Calculated properties

- AlIn$_{3}$La$_{12}$ (space group P4/mmm, No. 123): r²SCAN+SOC density of states within about 0.4 eV of the Fermi level 1.167 states/eV per atom
- Nb2SnReSe8 (space group Cm), +2.25% uniaxial strain along [010]: r²SCAN+rVV10 (remark: doubtful: the average over energy may be far from the value at the Fermi level itself, and can even change the other way) density of states within about 0.4 eV of the Fermi level 0.361 states/eV per atom
- G-phase Al$_{12}$Mn, uniaxial strain ∥ [111]: +0.75%: MS-PBEl density of states within about 0.4 eV of the Fermi level 0.272 states/eV per atom
- VO$_{2}$ (space group Cmcm, No. 63), +0.75% (001) biaxial strain: r2SCAN meta-GGA (remark: doubtful: the run may have ended in a false, metastable or unconverged electronic or spin state) density of states within about 0.4 eV of the Fermi level 0.410 states/eV per atom, energy relative to the unstrained cell 3.343 meV/atom, mean in-plane stress, positive in tension 3.329 GPa
- PdMn$_{3}$Nb$_{2}$ (space group P6$_{3}$/mmc, No. 194): HISS (remark: doubtful: it relaxed to a cell whose proportions differ from the given one's by over 8%) density of states within about 0.4 eV of the Fermi level 0.534 states/eV per atom
- Ag$_{2}$Ni$_{4}$Mg$_{5}$Li$_{7}$ (space group Cm, No. 8), +1% (001) biaxial strain: HSEsol density of states within about 0.4 eV of the Fermi level 0.318 states/eV per atom
- InAu$_{2}$Co (space group Pmmm, No. 47): r2SCAN meta-GGA (remark: doubtful: it relaxed to a cell whose proportions differ from the given one's by over 8%) density of states within about 0.4 eV of the Fermi level 0.382 states/eV per atom, shear modulus (Hill average) 27.40 GPa, Young's modulus (Hill average) 76.62 GPa, highest zone-centre vibration of the computed cell 160.0 cm⁻¹, largest spin moment on one atom 1.938 μB, orbital moment of the most magnetic element 0.067 μB
- SnGeGa$_{4}$Se$_{8}$ (space group R3m, No. 160): DFT-LDA density of states within about 0.4 eV of the Fermi level 0.367 states/eV per atom